formula & system & functional & segregation energy (from the interior of GaSb) [eV] \\
\hline
substitutional Cd on the Ga site at the InAs/GaSb(001) interface & 1.33×10¹⁴ cm⁻² & HSE & -0.04 \\